Computed values

Calculations on a surface Cu atom (bonded to O, and to Cl of the adsorbate; 0.8 Å below the adsorbate-free surface's top heavy atom; one of 2 alike) beside reacted Si2Cl6 (split into Cl4Si2 (on Cu and O) and 2 × Cl (on Cu)) on bare Cu2O(111) (coverage 0.81 per nm²) with HSE06 ΔSCF on r2SCAN+rVV10 geometries (remark: its lab check passed, but had no case like this; another termination may be more stable; the surface is metastable, as it has a lower form; other products may be lower; less sure for a transition metal in a compound) yield a Cu 2p3/2 chemical shift referenced to the substrate's own Cu 2p3/2 line of 0.04 eV.